Computed values

TASK on r2SCAN+rVV10 geometries predicts that γ-InSe (R3m) with Zn on 6.25% of the In sites (1.1×10²¹ cm⁻³) (bulk layered crystal, periodic array of neutral dopants, site beside 3 Se and 1 In (in its layer's lower half, along z), at the undoped r2SCAN+rVV10 lattice, site symmetry 3m, no spin-orbit coupling) (remark: not checked against measurements; another form is close in energy, and other methods may prefer it) has a valence-band shift ΔE$_v$ relative to the undoped crystal, aligned at the host cores of 0.203 eV, a Bloch character retained by the valence band edge of 92 %, a projection of the VBM state onto Zn of 2.6 %, a difference in valence band edge energy between spin channels (minority minus majority) of 0.051 eV, a host-core-aligned shift of the conduction band minimum (CBM) with doping of 0.090 eV and a conduction-band-edge spectral weight after doping of 93 %. TASK on r2SCAN geometries gives Zn$_2$SnO$_4$ (P$_{4122}$), with 6.25% of Zn replaced by Zr (1.5 × 10^21 cm^-3) (ordered neutral dopants, site CN = 6 (O neighbors), undoped-host lattice (r2SCAN), site sym. 2, w/o SOC) (remark: not checked against measurements; another form is close in energy, and other methods may prefer it) a valence-band shift ΔE$_v$ relative to the undoped crystal, aligned at the host cores of -0.109 eV, a Bloch character retained by the valence band edge of 84 %, a projection of the VBM state onto Zr of 0.2 %, a host-core-aligned shift of the conduction band minimum (CBM) with doping of -0.157 eV, a conduction-band-edge spectral weight after doping of 97 % and a Zr-projected weight of the conduction-band edge of 1.0 %. DFT-r2SCAN gives anatase TiO$_2$ (I41/amd) with Zr at 6.25% of the Ti positions and a dopant density of 1.8 × 10²¹ /cm³ (periodic neutral impurities, r2SCAN lattice of the undoped host, spin-orbit coupling neglected) (remark: not checked against measurements) a valence-band shift ΔE$_v$ relative to the undoped crystal, aligned at the host cores of -0.025 eV, a Bloch character retained by the valence band edge of 98 %, a projection of the VBM state onto Zr of 0.2 %, a host-core-aligned shift of the conduction band minimum (CBM) with doping of 0.026 eV, a conduction-band-edge spectral weight after doping of 93 % and a Zr-projected weight of the conduction-band edge of 0.9 %. TASK on r2SCAN geometries gives GaSb (F-43m) with Te on 1.56% of the Sb sites (2.7×10²⁰ cm⁻³) (periodic array of neutral dopants, at the undoped r2SCAN+rVV10 lattice, no spin-orbit coupling) (remark: not checked against measurements) a valence-band shift ΔE$_v$ relative to the undoped crystal, aligned at the host cores of -0.036 eV, a Bloch character retained by the valence band edge of 99 %, a projection of the VBM state onto Te of 0.7 %, a host-core-aligned shift of the conduction band minimum (CBM) with doping of -0.072 eV, a conduction-band-edge spectral weight after doping of 91 % and a Te-projected weight of the conduction-band edge of 1.7 %. HSE06 on r2SCAN geometries gives GaAlAs$_2$:Se (P-4m2, 6.25% of As sites, [Se] = 1.4×10²¹ cm⁻³) (ordered alloy, periodically repeated neutral dopants, lattice constants fixed at the undoped r2SCAN values, no SOC) (remark: not checked against measurements) a valence-band shift ΔE$_v$ relative to the undoped crystal, aligned at the host cores of -0.120 eV, a Bloch character retained by the valence band edge of 97 %, a projection of the VBM state onto Se of 2.8 %, a host-core-aligned shift of the conduction band minimum (CBM) with doping of -0.117 eV, a conduction-band-edge spectral weight after doping of 98 % and a Se-projected weight of the conduction-band edge of 2.9 %. DFT-r2SCAN gives P63mc 4H-SiC with 6.25% Mg occupancy of the C sublattice (3.0×10²¹ cm⁻³) (periodic array of neutral dopants, site beside 4 Si (quasi-cubic), at the undoped r2SCAN lattice, site symmetry 1, no spin-orbit coupling) (remark: not checked against measurements; the structure may be peculiar to so small a cell; another form is close in energy, and other methods may prefer it) a valence-band shift ΔE$_v$ relative to the undoped crystal, aligned at the host cores of -0.225 eV, a Bloch character retained by the valence band edge of 75 % and a projection of the VBM state onto Mg of 0.1 %. DFT-r2SCAN gives Cd-doped InAlP$_2$ (P-4m2, 6.25% of Al sites substituted, 6.8×10²⁰ cm⁻³) (ordered alloy, periodically repeated neutral dopants, lattice constants fixed at the undoped r2SCAN values, no SOC) (remark: not checked against measurements) a valence-band shift ΔE$_v$ relative to the undoped crystal, aligned at the host cores of 0.073 eV, a Bloch character retained by the valence band edge of 94 %, a projection of the VBM state onto Cd of 1.9 %, a host-core-aligned shift of the conduction band minimum (CBM) with doping of 0.062 eV, a conduction-band-edge spectral weight after doping of 97 % and a Cd-projected weight of the conduction-band edge of 1.1 %. HSE06 on r2SCAN geometries predicts that GaP (F-43m) with Cd on 3.12% of the Ga sites (7.7×10²⁰ cm⁻³) (periodic array of neutral dopants, at the undoped r2SCAN lattice, no spin-orbit coupling) (remark: not checked against measurements) has a valence-band shift ΔE$_v$ relative to the undoped crystal, aligned at the host cores of 0.146 eV, a Bloch character retained by the valence band edge of 92 %, a projection of the VBM state onto Cd of 3.2 %, a host-core-aligned shift of the conduction band minimum (CBM) with doping of 0.061 eV, a conduction-band-edge spectral weight after doping of 98 % and a Cd-projected weight of the conduction-band edge of 0.9 %. DFT-r2SCAN gives GaAlAs$_2$:Si (P-4m2, 12.5% of Ga sites, [Si] = 1.4×10²¹ cm⁻³) (ordered alloy, periodically repeated neutral dopants, lattice constants fixed at the undoped r2SCAN values, no SOC) (remark: not checked against measurements) a valence-band shift ΔE$_v$ relative to the undoped crystal, aligned at the host cores of -0.095 eV, a Bloch character retained by the valence band edge of 97 %, a projection of the VBM state onto Si of 0.7 %, a host-core-aligned shift of the conduction band minimum (CBM) with doping of -0.192 eV, a conduction-band-edge spectral weight after doping of 96 % and a Si-projected weight of the conduction-band edge of 7.6 %. TASK on r2SCAN+rVV10 geometries gives 2H-WS$_2$ (space group P63/mmc) with F replacing 2.08% of the S atoms (7.7×10²⁰ cm⁻³) (bulk vdW solid, neutral dopant array, undoped-host lattice parameters from r2SCAN+rVV10, site point group m, SOC off) (remark: not checked against measurements; another form is close in energy, and other methods may prefer it) a valence-band shift ΔE$_v$ relative to the undoped crystal, aligned at the host cores of -0.013 eV, a Bloch character retained by the valence band edge of 97 %, a projection of the VBM state onto F of 0.3 %, a difference in valence band edge energy between spin channels (minority minus majority) of 0.022 eV, a host-core-aligned shift of the conduction band minimum (CBM) with doping of 0.001 eV and a conduction-band-edge spectral weight after doping of 85 %.